compound  space group  system  theory  remark  substitution energy [eV]
WSTe  F-43m  Br incorporated on the S sublattice (Br(S)), on 1 of 16 sublattice sites  PET-OMAD-S (machine-learned potential)  -  0.78
AgCu3Al6  P3m1  Hg incorporated on the Al sublattice (Hg(Al)) (site 2 of 6), on 1 of 18 sublattice sites  r2SCAN+SOC  -  0.31
Ag3AsO4  P-43n  Cu incorporated on the As sublattice (Cu(As)), on 1 of 4 sublattice sites  GGA-PBEsol  -  4.85
Ru2Ir9Co  P4/mmm  Ga substituting for Co, 1 in 4  GGA-PBEsol  -  -0.45
Cd2Zn4S3Se3  Pmm2  Te incorporated on the Se sublattice (Te(Se)) (site 2 of 3), on 1 of 6 sublattice sites  PBEsol+D3  doubtful: it includes the strain energy of another functional's geometry  0.88
Sn5Te7  P-3m1  Sb incorporated on the Sn sublattice (Sb(Sn)) (site 2 of 3), on 1 of 15 sublattice sites  rVV10  -  0.24
Pd7Ge  Fm-3m  Sn substituting for Ge, 1 in 4  r²SCAN  -  -0.65
BeCdSe2  Pna21  Sb incorporated on the Se sublattice (Sb(Se)) (site 1 of 2), on 1 of 16 sublattice sites  r2SCAN+D3(BJ)-ATM  doubtful: it includes the strain energy of another functional's geometry  2.96
BaIrNiZn  R3m  Ga incorporated on the Zn sublattice (Ga(Zn)), on 1 of 8 sublattice sites  PET-OMAD-S (machine-learned potential)  -  -0.55
Ru  -  Ta at a substitutional site (Ta(Ru)), on 1 of 36 sublattice sites  r2SCAN+SOC  doubtful: it includes the strain energy of another functional's geometry  -0.73
Cr3Si-type Mo3Si  -  Ni incorporated on the Si sublattice (Ni(Si)), on 1 of 8 sublattice sites  PET-OMat-S (machine-learned potential)  -  0.84
Cu2CdSnTe4  I-42m  Se substituting for Cd, 1 in 4  r²SCAN  -  2.17
Hf3ZrS7Te  P3m1  Se incorporated on the S sublattice (Se(S)) (site 4 of 7), on 1 of 28 sublattice sites  rVV10  -  0.63
Ta2RuCo5  Cmmm  W incorporated on the Ta sublattice (W(Ta)), on 1 of 8 sublattice sites  MACE-MPA-0 (machine-learned potential)  -  0.63
chalcopyrite AgGaTe2  -  Zr incorporated on the Ag sublattice (Zr(Ag)), on 1 of 8 sublattice sites  MACE-MPA-0+D3(BJ) (machine-learned potential)  -  0.42
SrMg2H6  P-31m  Au incorporated on the Mg sublattice (Au(Mg)), on 1 of 6 sublattice sites  GGA-PBEsol  -  1.87